Simulation summary

According to ωB97X-D3(BJ), the gas-phase reaction Mo(CO)5 + SiH(OSiH3)3 → MoH(Si(OSiH3)3)(CO)5 (second reactant: a molecular model of a hydride; surface modeled: silica) (remark: the bond is only partly broken in the product) has a H-Si distance (broken bond, in the product) of 1.65 Å, a H-Si Mayer bond order (broken bond, in the product) of 0.49, a Mo-H distance (new bond in the product) of 1.77 Å, a Mo-H Mayer bond order (new bond in the product) of 0.44, a Mo-Si distance (new bond in the product) of 2.61 Å and a Mo-Si Mayer bond order (new bond in the product) of 0.52.